DFT results

A Ga atom (bonded to 4 O at 1.84 to 1.87 Å) (the lower in coupling of 2 such) in amorphous mixed oxide of indium, gallium and zinc in the atomic proportions 1:2:1 (undefected host, quenched structure no. 7) was studied in LAK on r2SCAN geometries (remark: such values missed their lab check; a learned potential made the glass; the sign means little, as η is near 1), where its quadrupole coupling C_Q of ⁷¹Ga equals 9.8 MHz.

Within r2SCAN, a Ga atom (with a share of the trapped electrons; neighbours O at 1.83, 1.89 and 1.90 Å; nearest metal Zn at 2.58 Å; 1.59 Å from the defect) at an O vacancy (charge 0; the missing O was bonded to 1 Ga and 2 Zn; nearest metals Zn at 1.3 Å, Ga at 1.6 Å, Zn at 1.7 Å, Zn at 3.4 Å and Ga at 3.5 Å) in amorphous GaZnO_x (Ga/Zn = 1/2) (remark: such values missed their lab check; a learned potential made the glass) is found to have a quadrupole coupling C_Q of ⁷¹Ga of 10.6 MHz and a field-gradient asymmetry η of 0.56.

A Ga atom (neighbours O at 1.88, 1.91, 1.91 and 2.00 Å; H at 1.69 Å; nearest metal Zn at 2.91 Å; 1.69 Å from the defect) at interstitial H (charge -1; as H on metal; nearest metals Ga at 1.7 Å, In at 2.1 Å, In at 2.1 Å, In at 2.9 Å and Ga at 3.2 Å) in amorphous mixed oxide of indium, gallium and zinc in the atomic proportions 3:2:1 was studied in r2SCAN (remark: such values missed their lab check; a learned potential made the glass; usually not the lowest form at this charge), where its quadrupole coupling C_Q of ⁷¹Ga equals -16.7 MHz and its field-gradient asymmetry η equals 0.39.

A Ga atom (bonded to 5 O; 3.66 Å from the defect) at interstitial H (charge +1; as a hydroxyl; nearest metals Ga at 2.4 Å, Ga at 2.4 Å, Ga at 2.7 Å, In at 3.1 Å and Ga at 3.1 Å) in amorphous In-Ga-Zn oxide (In:Ga:Zn = 1:4:1) was studied in r2SCAN (remark: such values missed their lab check; a learned potential made the glass), where its quadrupole coupling C_Q of ⁷¹Ga equals 19.1 MHz and its field-gradient asymmetry η equals 0.60.